compound	symmetry	system	theory	remark	CQ(¹⁷O) [MHz]
o-HfO₂	Pca2₁	vacant O site (Va_O), charge +1, spin 1/2, on the O site with 3 Hf at a mean 2.10 Å, about C1 symmetry, nucleus: O with 4 Hf at 2.09 to 2.34 Å, 4.49 Å from the atom with the most spin	PBEsol on HSE06 geometries	the electron may be partly the host's own; the sign means little, as η is near 1	0.92